First-principles data

At the r2SCAN level, PaFe4B (P6/mmm) shows a shear elastic modulus of 73 GPa and a Young modulus of 191 GPa.
At the r2SCAN level, Hf6Zr2Si7S3 (Cmcm) shows a magnetic moment of 0.00 μB/atom.